First-principles data

LAK on r2SCAN geometries run on a-InGaZnO4 at a low density of 5.24 g/cm³, In atom (bonded to 5 O; 2.87 Å from the defect) at interstitial H (charge -1; as a hydroxyl; nearest metals Zn at 2.4 Å, In at 2.7 Å, Zn at 2.8 Å, In at 2.9 Å and In at 2.9 Å) (remark: such values missed their lab check, which had only other elements; a learned potential made the glass; it may ionize in a larger cell; metals trap two of the electrons, and in HSE06 such forms are almost never as stable as charge +1) finished: QCC C_Q for In-115 = -248 MHz
HSE06 on r2SCAN geometries run on amorphous mixed oxide of indium, gallium and zinc in the atomic proportions 2:1:1, In atom (bonded to 4 O and 1 H; to 5 O without the defect; 1.95 Å from the defect) at an O vacancy holding one H (charge -1; as H on metal; the missing O was bonded to 3 In and 1 Zn; nearest metals Zn at 1.9 Å, In at 2.2 Å, In at 2.2 Å, In at 2.8 Å and Zn at 3.5 Å) (remark: such values missed their lab check, which had only other elements; a learned potential made the glass; it may ionize in a larger cell; metals trap two of the electrons, and in HSE06 such forms are almost never as stable as charge +1; the sign means little, as η is near 1) finished: QCC C_Q for In-115 = 243 MHz
LAK on r2SCAN geometries run on amorphous In-Ga-Zn oxide (In:Ga:Zn = 5:1:3), In atom (bonded to 6 O; to 5 O without the defect; 2.67 Å from the defect) at interstitial H (charge -1; as a hydroxyl; nearest metals Zn at 2.4 Å, In at 2.6 Å, Zn at 2.6 Å, In at 2.7 Å and Zn at 2.9 Å) (remark: such values missed their lab check, which had only other elements; a learned potential made the glass; it may ionize in a larger cell; metals trap two of the electrons, and in HSE06 such forms are almost never as stable as charge +1; includes a lasting rearrangement of the glass; the sign means little, as η is near 1) finished: QCC C_Q for In-115 = -213 MHz
LAK on r2SCAN geometries run on amorphous mixed oxide of indium, gallium and zinc in the atomic proportions 2:3:1, In atom (bonded to 6 O; 2.45 Å from the defect) at interstitial H (charge +1; as a hydroxyl; nearest metals Ga at 2.4 Å, In at 2.4 Å, Zn at 2.5 Å, Ga at 2.6 Å and Ga at 2.9 Å) (remark: such values missed their lab check, which had only other elements; a learned potential made the glass) finished: QCC C_Q for In-115 = -173 MHz